Computed values

Q: What does harmonic transition-state theory on rev-vdW-DF2 give for CH₃O* dissociation to CH₃* + O* at the (0001) surface of cobalt (remark: this method missed its lab check on barriers)?
A: The log10 of the forward rate constant in s⁻¹ (200 °C) is -0.6, the log10 of the forward rate constant in s⁻¹ (300 °C) is 1.8, the log10 of the forward rate constant in s⁻¹ (400 °C) is 3.5 and the log10 of the backward rate constant in s⁻¹ (300 °C, per site at unit coverages) is -2.9.